Compound & Space group & System & Method & Result & observed \\
\hline
beta-germanium(IV) nitride & No. 176 & (0001) plane strained biaxially by -2.4% & WC & average volume per atom 12.2 A^3/atom & - \\
lanthanum yttrium oxide & No. 156 & - & vdW-DF-cx & average volume per atom 14.8 A^3/atom & - \\
Al2SeS & No. 187 & - & PBE+D3(BJ) & mass per unit volume 2.991 g/cm³; avg. NN distance rNN 2.382 angstrom; lattice constant a 3.637 angstrom; unit cell dimension c 15.99 angstrom; ⟨dNN⟩ (Al site, 4-fold coordination) 2.428 angstrom & - \\
10H-zinc(II) sulfide & - & - & DFT (PBE) & lattice constant a 3.848 angstrom; unit cell dimension c 31.45 angstrom; mass per unit volume 4.011 g/cm³; avg. NN distance rNN 2.357 angstrom; shortest Zn–X distance (X any atom) 2.357 angstrom & a = 3.824, c = 31.2 Å (wurtzite 10H); ZnS (phase not stated): density 3980 kg/m³ (298 K) \\